When an In dopant on an Al site in AlNY3 (space group Pm-3m) (1 in 8) is calculated with DFT-PBEsol, the D(E) averaged from about 0.4 eV below to about 0.4 eV above EF is 0.378 states/eV per atom.
We ran r2SCAN+SOC on Mo2Pd2TiV (space group Imma) and found that its D(E) averaged from about 0.4 eV below to about 0.4 eV above EF is 0.634 states/eV per atom and its mixing energy relative to VMoPd and TiMoPd in the P4/nmm structure is -9.198 meV per atom.
When a Pb dopant on an In site (site 3 of 4) in AgBiIn4 (space group Pm) (25% Pb) is calculated with DFT-PBEsol, the D(E) averaged from about 0.4 eV below to about 0.4 eV above EF is 0.440 states/eV per atom.
When a B dopant on a C site (next to 6 Nb) in Al2C2Nb3W (space group P3m1) (1 in 8) is calculated with DFT-PBEsol, the D(E) averaged from about 0.4 eV below to about 0.4 eV above EF is 0.372 states/eV per atom.
When MnNi6Pd (space group P-6m2) is calculated with DFT-r2SCAN, the D(E) averaged from about 0.4 eV below to about 0.4 eV above EF is 0.973 states/eV per atom, the electron spin polarization in an energy window around EF is -68.43 % and the largest single-site spin moment (m_max) is 3.747 μ_B.
When an Au dopant on an Ag site in Ag2LaPd4 (space group I4/mmm) (1 in 8) is calculated with DFT-HSE06, the D(E) averaged from about 0.4 eV below to about 0.4 eV above EF is 0.293 states/eV per atom.
We ran DFT-HSE06 on CaMg14Zr (space group P-6m2) and found that its D(E) averaged from about 0.4 eV below to about 0.4 eV above EF is 0.448 states/eV per atom.
We ran v2-sregTM on Hf4Sb2AsP (space group P-3m1) (remark: doubtful) and found that its D(E) averaged from about 0.4 eV below to about 0.4 eV above EF is 0.255 states/eV per atom.
We ran r2SCAN-L on Nb10Si7 (space group P-31m) and found that its D(E) averaged from about 0.4 eV below to about 0.4 eV above EF is 0.499 states/eV per atom.
We ran AM05 on a neutral N vacancy in Ti2SnN (space group P63/mmc) (32-atom cell) and found that its D(E) averaged from about 0.4 eV below to about 0.4 eV above EF is 0.698 states/eV per atom.
When Ta2NbMoC3 (space group R3m) is calculated with DFT-r2SCAN, the D(E) averaged from about 0.4 eV below to about 0.4 eV above EF is 0.407 states/eV per atom.
We ran rev-vdW-DF2 on Ge3LaRu (space group I4mm) and found that its D(E) averaged from about 0.4 eV below to about 0.4 eV above EF is 0.382 states/eV per atom.
When Ge2NiSr (space group R-3m) is calculated with r2SCAN+rVV10, the D(E) averaged from about 0.4 eV below to about 0.4 eV above EF is 0.323 states/eV per atom.
We ran DFT-HSE06 on a neutral Nb vacancy (site 3 of 3) in C3Nb2Ti (space group C2/m) (36-atom cell) and found that its D(E) averaged from about 0.4 eV below to about 0.4 eV above EF is 0.217 states/eV per atom.
We ran DFT-r2SCAN on a neutral Ba vacancy in BaCa3Pd (space group Pm-3m) (40-atom cell) and found that its D(E) averaged from about 0.4 eV below to about 0.4 eV above EF is 0.849 states/eV per atom.
When an Ag dopant on an Au site (5-fold site) in Au3Ba2GeZn4 (space group P-4m2) (16.7% Ag) is calculated with DFT-r2SCAN, the D(E) averaged from about 0.4 eV below to about 0.4 eV above EF is 0.430 states/eV per atom.